First-principles data

1. SrLuCuSe3 in Cmcm: r2SCAN net magnetic moment 0.00 μB per atom
2. MgAgSb in I-4c2: r2SCAN net magnetic moment 0.00 μB per atom
3. Pt2Zn3Al in Cmmm: r2SCAN net magnetic moment 0.00 μB per atom
4. BiCdO2I in I4mm: r2SCAN+rVV10 net magnetic moment 0.00 μB per atom
5. Cs3KSn4 in Cmcm: r2SCAN net magnetic moment 0.00 μB per atom
6. KTcO3 in Pm-3m: r2SCAN net magnetic moment 0.00 μB per atom
7. Li2SrTiO4 in I-4: r2SCANh net magnetic moment 0.00 μB per atom
8. rock-salt CaS: HSEsol net magnetic moment 0.00 μB per atom